crystal  symmetry  functional  Fermi energy range ΔEF between the two doping limits [eV]
AlScCO  #186  derived from HSE06, and from the study of doping limits (r2SCAN, against HSE06's band edges)  2.41
ScSiSe3  P-31m  derived from HSE06, and from the study of doping limits (r2SCAN+rVV10, against HSE06's band edges)  1.69
NdAsTe  #62  derived from HSE06, and from the study of doping limits (r2SCAN+rVV10, against HSE06's band edges)  1.70
AlMg2CuSe4  #121  derived from HSE06, and from the study of doping limits (r2SCAN, against HSE06's band edges)  1.05
ZnSrAsF  #129  derived from HSE06, and from the study of doping limits (r2SCAN, against HSE06's band edges)  2.01
AgErTe2  #156  derived from HSE06, and from the study of doping limits (r2SCAN, against HSE06's band edges)  0.42
VBaKO4  #62  derived from HSE06, and from the study of doping limits (r2SCAN, against HSE06's band edges)  3.71
Ba3As2P  P-62m  derived from HSE06, and from the study of doping limits (r2SCAN, against HSE06's band edges)  1.46
HfBaN2  #129  derived from HSE06, and from the study of doping limits (r2SCAN, against HSE06's band edges)  2.77
Zn3HgSe4  #215  derived from HSE06, and from the study of doping limits (r2SCAN+rVV10, against HSE06's band edges)  1.93
CdAg2SiS4  #31  derived from HSE06, and from the study of doping limits (r2SCAN+rVV10, against HSE06's band edges)  1.07
Sr5Ge2N6  #15  derived from HSE06, and from the study of doping limits (r2SCAN, against HSE06's band edges)  1.95
Pt4BaAs6  #15  derived from HSE06, and from the study of doping limits (r2SCAN, against HSE06's band edges)  2.25
ilmenite-type VCuO3  #148  derived from HSE06, and from the study of doping limits (r2SCAN, against HSE06's band edges)  0.95
GaZn2CuTe4  #121  derived from HSE06, and from the study of doping limits (r2SCAN, against HSE06's band edges)  0.79
double perovskite MoMgBa2O6  -  derived from HSE06, and from the study of doping limits (r2SCAN, against HSE06's band edges)  3.05
GaAlAsP  R3m  derived from HSE06, and from the study of doping limits (r2SCAN, against HSE06's band edges)  2.72
AlInMgTe4  #82  derived from HSE06, and from the study of doping limits (r2SCAN, against HSE06's band edges)  0.95
Cu4GeP8  #88  derived from HSE06, and from the study of doping limits (r2SCAN+rVV10, against HSE06's band edges)  1.09
Ga4SnSb2Se  I-42m  derived from HSE06, and from the study of doping limits (r2SCAN+rVV10, against HSE06's band edges)  0.05
Cu2CdGeTeS3  Cm  derived from HSE06, and from the study of doping limits (r2SCAN, against HSE06's band edges)  0.61
praseodymium indate  #62  derived from HSE06, and from the study of doping limits (r2SCAN, against HSE06's band edges)  3.31
AlCd2AgTe4  #121  derived from HSE06, and from the study of doping limits (r2SCAN+rVV10, against HSE06's band edges)  0.78
GeSi7  #215  derived from HSE06, and from the study of doping limits (r2SCAN, against HSE06's band edges)  3.79